## rhombohedral copper zinc gallium selenide CuZn2GaSe4 (R3m, no. 160), (0001) in-plane biaxial strain of +2%, no out-of-plane cell relaxation
r2SCAN meta-GGA results
mean distance to the closest neighbouring atom: 2.427 Å
minimum first-shell coordination distance d_min of Se: 2.389 Å
d_max from Se to its first coordination shell: 2.743 Å

## copper aluminum telluride CuAlTe2, nanosheet, uniaxial strain εyy = +3%, y in-plane and ⊥ shortest lattice vector
DFT (PBEsol) results
mean distance to the closest neighbouring atom: 2.650 Å
height difference Δz between the highest and lowest atoms: 3.382 Å
minimum first-shell coordination distance d_min of Al: 2.649 Å
d_max from Al to its first coordination shell: 2.904 Å
in-plane lateral strain: 0.031 %

## tetragonal ordered Sr0.5Ca0.5TiO3 (I-42m, no. 121), [100]–[001] shear strain: +1.5%
DFT (PBEsol) results
mean distance to the closest neighbouring atom: 2.020 Å
minimum first-shell coordination distance d_min of Ca: 2.424 Å
d_max from Ca to its first coordination shell: 2.968 Å

## tetragonal intermetallic CaMg3 (I4/mmm, no. 139), with the lattice vectors of CaAg3
r2SCAN meta-GGA results
mean distance to the closest neighbouring atom: 3.033 Å
mean distance between the magnesium site and the 12 closest atoms: 3.068 Å

## tetragonal ordered Sr0.5Ca0.5MnBi2 (P4mm, no. 99), +2.4% [100] uniaxial strain, lateral dimensions fixed
DFT (PBE) results
remark: not the ground state
mean distance to the closest neighbouring atom: 3.115 Å
minimum first-shell coordination distance d_min of Mn: 2.842 Å
d_max from Mn to its first coordination shell: 2.863 Å

## trigonal ordered In0.25Ga0.75Te (P3m1, no. 156), +2% [1-100] uniaxial strain, lateral dimensions fixed
PBE+D3(BJ) results
mean distance to the closest neighbouring atom: 2.635 Å
minimum first-shell coordination distance d_min of In: 2.614 Å
d_max from In to its first coordination shell: 2.827 Å

## tetragonal intermetallic TiTaRu2 (P4/mmm, no. 123), with the lattice vectors of TiWRu2
DFT (PBEsol) results
mean distance to the closest neighbouring atom: 2.626 Å
mean distance between the tantalum site and the 14 closest atoms: 2.866 Å

## rhombohedral ordered GaSe0.5S0.5 (R3m, no. 160), [1-100]–[0001] shear strain: +3.38%
PBE+D3(BJ) results
mean distance to the closest neighbouring atom: 2.407 Å
minimum first-shell coordination distance d_min of S: 2.370 Å
d_max from S to its first coordination shell: 2.373 Å

## NaZn2Al2 (I4/mmm), +3.6% shear strain between [001] and [110]
DFT-LDA results
mean distance to the closest neighbouring atom: 2.650 Å
minimum first-shell coordination distance d_min of Na: 3.013 Å
d_max from Na to its first coordination shell: 3.090 Å

## Pd2Ni2GeSi (P-6), +3.6% shear strain between [0001] and [1-100]
DFT (PBE) results
mean distance to the closest neighbouring atom: 2.392 Å
minimum first-shell coordination distance d_min of Ge: 2.387 Å
d_max from Ge to its first coordination shell: 2.726 Å

## monoclinic K2SiO3 (C2/c, no. 15), with the lattice vectors of K2CO3
DFT (PBE) results
mean distance to the closest neighbouring atom: 1.917 Å
mean distance between the silicon site and the 3 closest atoms: 1.564 Å

## tetragonal ordered Hf0.75Zr0.25O2 (P-42m, no. 111), (001) in-plane biaxial strain of -2.25%, no out-of-plane cell relaxation
r2SCAN meta-GGA results
mean distance to the closest neighbouring atom: 2.039 Å
minimum first-shell coordination distance d_min of Zr: 2.054 Å
d_max from Zr to its first coordination shell: 2.054 Å

## trigonal lead cadmium selenide PbCdSe2 (P3m1, no. 156), with the lattice vectors of PbCdS2
DFT-LDA results
mean distance to the closest neighbouring atom: 2.583 Å
average first-shell bond length around the Se site: 2.625 Å

## Ga4N3Cl3, sheet, +2% uniaxial strain along a shortest lattice vector, other dimensions held
DFT-LDA results
mean distance to the closest neighbouring atom: 1.949 Å
height difference Δz between the highest and lowest atoms: 5.514 Å
minimum first-shell coordination distance d_min of Cl: 2.108 Å
d_max from Cl to its first coordination shell: 2.285 Å

## trigonal PbSiGe2 (P3m1, no. 156), with the lattice vectors of SnSiGe2
DFT (PBE) results
mean distance to the closest neighbouring atom: 2.490 Å
mean distance between the lead site and the 4 closest atoms: 2.644 Å

## vacancy-ordered double perovskite K2PtBr6, [110]–[001] shear strain: +1.2%
r2SCAN meta-GGA results
mean distance to the closest neighbouring atom: 2.743 Å
minimum first-shell coordination distance d_min of Pt: 2.484 Å
d_max from Pt to its first coordination shell: 2.484 Å

## titanium rhenium sulfide TiReS4, nanosheet, -0.75% in-plane biaxial strain
DFT (PBEsol) results
mean distance to the closest neighbouring atom: 2.369 Å
height difference Δz between the highest and lowest atoms: 3.096 Å
minimum first-shell coordination distance d_min of Ti: 2.374 Å
d_max from Ti to its first coordination shell: 2.438 Å

## trigonal Ge2SiC (P3m1, no. 156), (0001) in-plane biaxial strain of +3%, no out-of-plane cell relaxation
DFT (PBE) results
mean distance to the closest neighbouring atom: 2.160 Å
minimum first-shell coordination distance d_min of Si: 2.343 Å
d_max from Si to its first coordination shell: 2.453 Å

## tantalum oxide TaO2, nanosheet
DFT (PBE) results
mean distance to the closest neighbouring atom: 2.088 Å
height difference Δz between the highest and lowest atoms: 2.369 Å
unit-cell parameter a: 2.978 Å
mean distance between the tantalum site and the 6 closest atoms: 2.088 Å

## rhombohedral lithium hafnium tungsten oxide Li2HfWO6 (R3, no. 146), with the lattice vectors of Li2TiWO6
DFT (PBE) results
mean distance to the closest neighbouring atom: 1.923 Å
mean distance between the hafnium site and the 3 closest atoms: 1.996 Å

## rhombohedral intermetallic Mn2Fe5 (R-3m, no. 166), +4.5% [0001] uniaxial strain, lateral dimensions fixed
DFT (PBE) results
remark: doubtful
mean distance to the closest neighbouring atom: 2.447 Å
minimum first-shell coordination distance d_min of Fe: 2.447 Å
d_max from Fe to its first coordination shell: 2.539 Å

## molybdenum rhenium sulfide MoReS4, nanosheet, -1.5% in-plane biaxial strain
DFT-LDA results
mean distance to the closest neighbouring atom: 2.363 Å
height difference Δz between the highest and lowest atoms: 3.332 Å
minimum first-shell coordination distance d_min of Re: 2.351 Å
d_max from Re to its first coordination shell: 2.375 Å

## trigonal HfSiC2 (P3m1, no. 156), (11-20) in-plane biaxial strain of -1.5%, no out-of-plane cell relaxation
DFT (PBE) results
mean distance to the closest neighbouring atom: 1.962 Å
minimum first-shell coordination distance d_min of C: 1.838 Å
d_max from C to its first coordination shell: 2.206 Å

## CdTe (Fm-3m), on the lattice of SnTe
DFT (PBEsol) results
mean distance to the closest neighbouring atom: 3.145 Å
mean distance between the cadmium site and the 6 closest atoms: 3.145 Å